Calculated properties

The recoil ejection of CH3 from the surface of amorphous SiO2 with 4.1 Si-CH3 per nm² (single trajectory, recoil energy 4.993 eV, whole CH<sub>3</sub> group kicked along the outward surface normal, 1 C–Si bond to the surface, group's C atom 0.82 Å below the topmost atom, 1.45 nm² cell, 0 K) was studied in r2SCAN molecular dynamics (remark: a learned potential made the glass), where its largest force drawing CH<sub>3</sub> back toward the surface equals 3.46 eV/Å, its increase in CH<sub>3</sub> height at maximum force F<sub>max</sub> equals 0.600 angstrom, its ejection angle from the surface normal as the CH<sub>3</sub> clears the surface equals 35 °, its lateral center-of-mass kinetic energy of CH<sub>3</sub> upon detachment from the surface equals 0.17 eV, its KE_rot + KE_vib of CH<sub>3</sub> as it clears the surface equals 0.00 eV and its slab KE as the CH<sub>3</sub> fragment clears the surface equals 0.29 eV.